Computed values

formula & space group & system & functional & average nearest-neighbor outward relaxation at the defect site [Å] & maximum atomic displacement in the host lattice [Å] \\
\hline
hexagonal AlGaScN$_3$ & P6$_3$mc, #186 & neutral aluminum vacancy, 36-atom supercell & DFT (r2SCAN) & 1.255 & 1.606 \\
cubic Pd$_3$PtFe$_{12}$ & Im-3m, #229 & neutral palladium-on-iron antisite defect, 32-atom supercell & DFT-PBEsol & 0.026 & 0.045 \\
rhombohedral InHfSe$_2$ & R3m, #160 & neutral hafnium vacancy, 28-atom supercell & DFT-PBEsol & -0.060 & 0.576 \\
Zn₃SSeTe & Pm & neutral S vacancy (V_S) (site 2 of 2), periodic cell with 24 atoms & hybrid DFT (HSE06) & -0.095 & 0.743 \\